Sc4SbAsS2 (space group R-3m), 1 + 1 superlattice | HSE06 hybrid DFT | calculated E_gap: 0.0 eV
BaKP (space group F-43m) | r2SCAN meta-GGA | calculated E_gap: 1.5 eV
In4CuNiCo2 (space group Pmm2) | r2SCAN meta-GGA | calculated E_gap: 0.0 eV
Sc3ZnN (space group Pm-3m) | DFT-LDA | calculated E_gap: 0.0 eV
RuMoSi (space group P-6m2) | WC | calculated E_gap: 0.0 eV
GaHg3Ba4 (space group Pmm2) | HSE06 hybrid DFT | calculated E_gap: 0.0 eV
Sc4As2BiSb (space group R-3m), 1 + 1 superlattice | HSE06 hybrid DFT | calculated E_gap: 0.0 eV
MoNbB4 (space group P6/mmm), 1 + 1 superlattice | HSEsol | calculated E_gap: 0.0 eV